Calculated properties

crystal  symmetry  case  lab value  theory  computed bandgap energy [eV]
aluminium arsenate  Cmmm  -  -  r²SCAN+rVV10  2.35
TaRhP  Pnma  (010) facet, t_film = 5.6 Å  bulk TaRhP (C37 (Co2Si type), Pnma): band gap = 0 eV (a metal, no gap)  hybrid DFT (HSE06)  0.00
Mg3Ga  Pm-3m  (111) surface, 10.0 Å film  -  hybrid DFT (HSE06)  0.00
Ni2AuIn  P6mm  (10-10) facet, t_film = 14.6 Å  -  HSEsol  0.00
KCuC2  P4/mmm  -  -  v2-sregTM  1.72
Mg6SeSTe4  Cm  -  -  hybrid DFT (HSE06)  2.89
Cs2TiClBr5  I4mm  (100) facet, t_film = 7.5 Å  -  HISS+SOC  3.45
ordered Li2Si0.5Ge0.5S3  Cm  -  -  DD-RSH-CAM  3.11
TiRhGe  P63/mmc  (11-20) facet, t_film = 8.6 Å  -  hybrid DFT (HSE06)  0.00
VRh3  P63/mmc  (0001) facet, t_film = 8.5 Å  -  hybrid DFT (HSE06)  0.00
Pd8AgZn2  C2/m  (100) facet, t_film = 13.1 Å  -  hybrid DFT (HSE06)  0.00
ZrNiGe  Pnma  (001) facet, t_film = 7.3 Å  -  r²SCAN+rVV10  0.00